First-principles data

a single Sb adatom on Zn(0001) by transition-state theory on PBEsol with r²SCAN+rVV10's prefactor (remark: the same calculation in r2SCAN+rVV10 missed its lab check on barriers; only a scale, as the barrier is under 3 kT) -> per-path rate constant for hopping in the lowest-barrier direction at 250 °C 1.5e+11 s⁻¹, per-path rate constant for hopping in the lowest-barrier direction at 400 °C 2.8e+11 s⁻¹
Pt2Al3 (P-3m1), unsupported (01-12) film with a thickness of 0.21 nm, made, thickness of 3 atomic planes by PBEsol on rescaled r²SCAN geometries (remark: this method missed its lab check on elements' work functions; may not be converged in k-points) -> workfunction ϕ 4.77 eV
amorphous indium gallium zinc oxide with an atomic ratio of In:Ga:Zn = 5:1:3, O atom (neighbours Zn at 1.98 Å (which has 4 O), In at 2.18 Å (5 O), In at 2.23 Å (6 O), In at 2.29 Å (5 O); 2.73 Å from the defect) at an O vacancy with one H 2.4 Å away (charge 0; as H on metal; the missing O was bonded to 2 In, 1 Ga and 1 Zn; the metals nearest to the vacant site are In at 2.0 Å, In at 2.0 Å, In at 2.6 Å, In at 3.3 Å and Ga at 3.5 Å) by r2SCAN (remark: not checked against measurements; a learned potential made the glass; the structure isn't a minimum in HSE06; it may ionize in a larger cell; this form is never the stable one in HSE06) -> ¹⁷O isotropic hyperfine coupling constant -102 MHz, principal value of A(¹⁷O) with the smallest magnitude -93.0 MHz, ¹⁷O HFC tensor principal value of intermediate magnitude -93.0 MHz, principal value of A(¹⁷O) with the largest magnitude -122 MHz
Si–N bond cleavage by aqueous HF2⁻ in the silicon nitride cluster model Si(OH)3-NHSiH3, with 4 extra explicit water molecules and 1 M etchant, via an associative route by ωB97M-V/SMD//B3LYP-D4 (remark: this method missed its lab check) -> ΔE_elec of the product complex vs. separated reactants -95.5 kJ/mol
zinc blende SiC, Zn substituting for Si (Zn_Si), 3C polytype, charge 0, spin 1, about C3v symmetry, nucleus: Zn with 4 C at 1.96 to 2.09 Å, part of the defect, 2.08 Å from the atom with the most spin by DD-PBE0 on HSE06 geometries -> C_Q(⁶⁷Zn) -42.1 MHz, Voronoi spin population of the atom 0.156 electrons
amorphous Ga-Zn-O with Ga:Zn = 5:1, O atom (bonded to 2 Ga and 1 Zn; 3.93 Å from the defect) at interstitial H (charge -1; as a hydroxyl; nearest metals Ga at 2.5 Å, Ga at 2.8 Å, Ga at 2.8 Å, Ga at 2.8 Å and Zn at 3.2 Å) by LAK on r²SCAN geometries (remark: such values missed their lab check; a learned potential made the glass; metals trap two of the electrons) -> ¹⁷O C_Q 5.95 MHz
amorphous In-Ga oxide (In:Ga = 1:5), O atom (bonded to 1 In and 2 Ga; 3.97 Å from the defect) at an O vacancy (charge +2; the missing O was bonded to 3 Ga; nearest metals Ga at 2.2 Å, Ga at 2.3 Å, Ga at 2.3 Å, Ga at 3.4 Å and In at 3.4 Å) by HSE06 on r²SCAN geometries (remark: such values missed their lab check; a learned potential made the glass) -> ¹⁷O C_Q 5.49 MHz
wurtzite AlN, Si-Y pair (Si_Al–Y_Al), lowest-energy structure taken separately for each charge by HSE06 (remark: not checked against measurements) -> (+1/0) charge transition level above the VBM 5.22 eV, pressure coefficient of ε(+1/0) − E_V 10 meV/GPa, linear pressure coefficient of E_CBM − ε(+1/0) 33 meV/GPa
(111) surface of TiN with a full NH overlayer where the next nitrogen layer would lie, surface N atom (bonded to 3 Ti, and to W of the adsorbate; 0.3 Å above the adsorbate-free surface's top heavy atom) beside the adsorbed product of the step N-H* + WF6 → N-WF5* + HF, adsorbed at a surface density of 1.08 × 10¹⁴ per cm² by PBEsol ΔSCF on r²SCAN+rVV10 geometries (remark: its lab check passed, but had no case like this; an idealized termination; the product may have lower forms) -> binding energy of the N 1s photoemission line (zero at the Fermi level, calibrated using one measured line) 396.93 eV, N 1s BE shift from the substrate signal -0.50 eV
S grain-boundary diffusion in fcc Rh along the Σ5 (210)[001] symmetric tilt boundary by PBEsol (remark: the same calculation in r2SCAN missed its lab check) -> segregation energy from the Rh lattice interior, most stable bulk site as reference (negative = stable segregation) -1.81 eV
hydroxylated monoclinic ZrO2(-111) surface (4.5 bridging OH/nm²), N atom (bonded to 2 C) of intact adsorbed 1,2,4-triazole, adsorbed at a surface density of 0.75 × 10¹⁴ per cm² by r²SCAN ΔSCF on r²SCAN+rVV10 geometries (remark: not checked against measurements) -> core-level N 1s binding-energy shift (relative to N bonded to 2 C in gaseous triazole) -0.84 eV, initial-state part of the N 1s shift (relative to N bonded to 2 C in gaseous triazole) 0.34 eV, final-state (screening) part of the N 1s shift (relative to N bonded to 2 C in gaseous triazole) -1.18 eV
amorphous Ga-Zn oxide (Ga:Zn = 1:2), Zn atom (neighbours O at 1.89, 1.92, 1.98 and 2.06 Å; nearest metal Zn at 3.00 Å; 2.43 Å from the defect) at interstitial H (charge +1; as a hydroxyl; nearest metals Ga at 2.3 Å, Zn at 2.4 Å, Ga at 2.4 Å, Ga at 2.6 Å and Zn at 2.7 Å) by r2SCAN (remark: not checked against measurements; a learned potential made the glass; without the cell's charged background, about 0.2 eV higher per unit of positive charge; with the core hole its sign may differ) -> initial-state Zn 1s binding energy relative to the average for zinc in the defect-free film 0.05 eV, initial-state Zn 1s core-level binding energy shift relative to the same atom in the defect-free structure 0.42 eV